First-principles data

compound & symmetry & system & theory & remark & result \\
\hline
ZrSi2(021) slab with one B atom substituted at the Zr site 4.3 Å below its Si-terminated surface & - & axes c < a < b, B relaxes off the site & r2SCAN+rVV10 on rescaled rev-vdW-DF2 geometries & the same calculation in rev-vdW-DF2 missed its lab check on pure metals; metastable, as a structure with a displaced host atom lies lower; reference state: a host atom moved far off its site; reference state: metastable, as the impurity lies lower away from the site & segregation energy (from the like site 4.6 Å deep, negative if this site is favored) -0.40 eV \\
Ru & P63/mmc & Si on Ru's site at the top of the slip by 1/3[-12-10] on (10-10) & DFT-r2SCAN & not checked against measurements & segregation energy (on the site nearest the fault plane, negative if bound) -0.287 eV; segregation energy (on the lowest site near the fault, negative if bound) -0.737 eV \\
GaAs & F-43m & Be_Ga at the (110) APB, after in-plane rigid-body translation from the ideal configuration, in the -1 charge state & HSE06 on r2SCAN geometries (VASP) & not checked against measurements & segregation energy (on the site nearest the fault plane, negative if bound) 0.277 eV; segregation energy (on the lowest site near the fault, negative if bound) -0.006 eV \\
Au & Fm-3m & Zn substituting for Au at the unstable stacking fault for 1/6[11-2] slip on (111) & DFT-r2SCAN & not checked against measurements & segregation energy (on the site nearest the fault plane, negative if bound) 0.003 eV; segregation energy (on the lowest site near the fault, negative if bound) -0.006 eV; change in the fault energy per 1% of sites (estimated for a dilute random solution) -1.6 mJ/m² \\
RuAl & Pm-3m & Pd_Al at the (112) APB, fault vector 1/2[11-1], slid laterally off the ideal configuration & RPBE on r2SCAN geometries & not checked against measurements; may be too low, as whole planes slid & segregation energy (on the site nearest the fault plane, negative if bound) -1.030 eV \\
Ti in place of one Ni atom 0.7 Å below the Si-terminated NiSi2(111) surface & - & - & rev-vdW-DF2 & this method missed its lab check on pure metals; reference state: a whole plane shifted sideways, so it may depend on the slab's size & segregation energy (from the like site 3.8 Å deep, negative if this site is favored) -0.76 eV \\
single Br-for-W substitution 3.1 Å under the terminating Si plane of tetragonal WSi2(112) & - & Br shifts off the site during geometry optimization & RPBE on rescaled rev-vdW-DF2 geometries & the same calculation in rev-vdW-DF2 missed its lab check on pure metals; metastable, as a structure with a displaced host atom lies over 1 eV lower; reference state: metastable, as a structure with a displaced host atom lies lower & segregation energy (from the like site 5.1 Å deep, negative if this site is favored) -1.18 eV \\
Si & Fd-3m & sulfur replacing silicon at the intrinsic stacking fault on the (111) plane, net charge 0 e & PBEsol on rescaled r2SCAN geometries (VASP) & not checked against measurements & segregation energy (on the site nearest the fault plane, negative if bound) -0.170 eV \\
Ta & Im-3m & S substituting for Ta at the unstable stacking fault for 1/2[1-11] slip on (110) & RPBE on r2SCAN geometries & not checked against measurements; a lower structure may be missing & segregation energy (on the site nearest the fault plane, negative if bound) -0.662 eV \\
Ir & Fm-3m & palladium replacing iridium at the intrinsic stacking fault on the (111) plane & PBEsol on r2SCAN geometries & not checked against measurements & segregation energy (on the site nearest the fault plane, negative if bound) -0.123 eV \\
InAs & F-43m & As-site vacancy at the (110)-plane antiphase boundary, after in-plane rigid-body translation from the ideal configuration, in the +1 charge state & HSE06 on r2SCAN geometries & not checked against measurements; the reference site may not be converged & segregation energy (on the site nearest the fault plane, negative if bound) -0.727 eV \\
N substituting for one Si atom in the topmost atomic layer of Si-terminated C54 TiSi2(111) & - & lattice constants ordered a < b < c, nitrogen displaced from the site upon relaxation & rev-vdW-DF2 & this method missed its lab check on pure metals; the clean surface is partly reconstructed; reference state: metastable, as a structure with a displaced host atom lies lower & segregation energy (from the like site 4.4 Å deep, negative if this site is favored) -2.05 eV \\
RhAl & Pm-3m & Ni_Rh at the (110) APB, fault vector 1/2[1-11], slid laterally off the ideal configuration & PBEsol on r2SCAN geometries & not checked against measurements & segregation energy (on the site nearest the fault plane, negative if bound) -0.429 eV \\
C in place of one Al atom 2.1 Å below the Al/Ni-terminated NiAl(110) surface & - & C relaxes off the site & RPBE on rescaled rev-vdW-DF2 geometries & the same calculation in rev-vdW-DF2 missed its lab check on pure metals; metastable, as a structure with a displaced host atom lies lower; reference state: metastable, as a structure with a displaced host atom lies lower & segregation energy (from the like site 4.2 Å deep, negative if this site is favored) -0.57 eV \\
As in place of one Ir atom 0.8 Å below the Si-terminated IrSi(011) surface & - & axes b < a < c, As relaxes off the site & r2SCAN+rVV10 on rescaled rev-vdW-DF2 geometries & the same calculation in rev-vdW-DF2 missed its lab check on pure metals; metastable, as the impurity lies lower away from the site; reference state: a whole plane shifted sideways, so it may depend on the slab's size & segregation energy (from the like site 3.5 Å deep, negative if this site is favored) -1.46 eV \\
Ge & Fd-3m & selenium replacing germanium at the intrinsic stacking fault on the (111) plane, net charge 0 e & HSE06 on r2SCAN geometries (VASP) & not checked against measurements; the reference site may not be converged & segregation energy (on the site nearest the fault plane, negative if bound) -0.306 eV \\
SiC & P63mc & substitutional Sn on the Si site at the (3,1) single Shockley stacking fault on the (0001) plane, 4H polytype, Zhdanov symbol read towards the Si-terminated face, charge state q = 0 & r2SCAN (VASP) & not checked against measurements & segregation energy (on the site nearest the fault plane, negative if bound, from the bulk's hexagonal site) 0.045 eV; segregation energy (on the lowest site near the fault, negative if bound, from the bulk's hexagonal site) -0.007 eV \\
Cu & Fm-3m & Os substituting for Cu at the (111) coherent twin boundary & RPBE on r2SCAN geometries & not checked against measurements & segregation energy (on the site nearest the fault plane, negative if bound) 0.037 eV; segregation energy (on the lowest site near the fault, negative if bound) -0.010 eV \\
GaN & P63mc & Bi replacing N at the I2 fault, (0001) plane,, net charge 0 e & DFT-r2SCAN & not checked against measurements & segregation energy (on the site nearest the fault plane, negative if bound) -0.129 eV; change in the fault energy per 1% of sites (estimated for a dilute random solution) -2.1 mJ/m² \\
In_Ni in NiSi(111) (Ni/Si-terminated, site depth 0.5 Å) & - & cell edges b₀ < a₀ < c₀ & rev-vdW-DF2 & this method missed its lab check on pure metals; a host atom moved far off its site; reference state: metastable, as a structure with a displaced host atom lies over 1 eV lower & segregation energy (from the like site 4.0 Å deep, negative if this site is favored) -2.93 eV \\
CdTe & F-43m & antimony replacing tellurium at the intrinsic stacking fault on the (111) plane, net charge -1 e & HSE06 on r2SCAN geometries & not checked against measurements & segregation energy (on the site nearest the fault plane, negative if bound, from the side of the polar fault on which the guest's energy is lower) 0.020 eV; segregation energy (on the lowest site near the fault, negative if bound, from the side of the polar fault on which the guest's energy is lower) 0.005 eV \\
GaSb & F-43m & Sb vacancy at the coherent twin boundary on (111), a rotation twin, charge +1 & PBEsol on r2SCAN geometries & not checked against measurements & segregation energy (on the site nearest the fault plane, negative if bound, from the side of the polar fault on which the guest's energy is lower) -0.059 eV \\
Al3Sc & Pm-3m & Fe_Sc at the (111) APB, 1/2[1-10] translation across the fault plane & PBEsol on r2SCAN geometries & not checked against measurements; the reference site may not be converged & segregation energy (on the site nearest the fault plane, negative if bound) -0.662 eV \\
O_Si in CoSi(100) (Co/Si-terminated, site depth 3.0 Å) & - & O shifts off the site during geometry optimization & rev-vdW-DF2 & this method missed its lab check on pure metals & segregation energy (from the like site 4.4 Å deep, negative if this site is favored) -0.51 eV \\